First-principles data

Calculations on the initial uptake of tricarbonyl(trimethylenemethane)ruthenium after the inhibitor aniline (100 Pa; a layer with a one-molecule gap in each cell wherever it stays) on bare C54-TiSi2(001) versus amorphous SiO2 with 4.1 OH per nm² (precursor at 10 Pa) with transition-state theory on optB88-vdW//r²SCAN+rVV10 (no better than guessing on published processes) (remark: r2SCAN+rVV10 missed its lab check on sticking probabilities; first steps on ideal surfaces, not a film's selectivity; one patch of a glass that a learned potential made; the limits are for a further step that takes 1 s or no time; the reference surface relaxed to a lower form; the slab has a lower form; this approach missed its lab check on selectivity; uptake on TiSi2(001) is rough) yield a lower limit of lg(r_TiSi2(001)/r_SiO2) at 150 °C of -20.7, a lower limit of lg(r_TiSi2(001)/r_SiO2) at 250 °C of -19.5, a lower limit of lg(r_TiSi2(001)/r_SiO2) at 350 °C of -18.6, a log10(r_TiSi2(001)/r_SiO2) upper bound (150 °C) of -11.6, a log10(r_TiSi2(001)/r_SiO2) upper bound (250 °C) of -7.4 and a log10(r_TiSi2(001)/r_SiO2) upper bound (350 °C) of -4.3.